Computed values

At the r2SCAN+rVV10 level, Sr2ThS4 (Pbam) shows an electron effective mass m* of 0.86 m₀.

According to r2SCAN+rVV10, Sr2ZnAsP (P21/m) has an electron effective mass m* of 0.66 m₀.

At the r2SCAN+rVV10 level, C9H14ClNO6 (C2/c) shows an electron effective mass m* of 5.50 m₀.

According to r2SCAN+rVV10, C18H10Cl2N2O4 (P21/c) has an electron effective mass m* of 6.00 m₀.

At the r2SCAN+rVV10 level, Al5Sb3Te3 (Pmm2) shows an electron effective mass m* of 0.41 m₀.

At the r2SCAN level, Li4Ba3Si2N6 (C2/m) shows an electron effective mass m* of 0.80 m₀.

According to r2SCAN+U+rVV10, CsTi2Cl7 (P2/c) has an electron effective mass m* of 11.00 m₀.

According to r2SCAN+U, Sr2NiHfO6 (Fm-3m) has an electron effective mass m* of 0.55 m₀.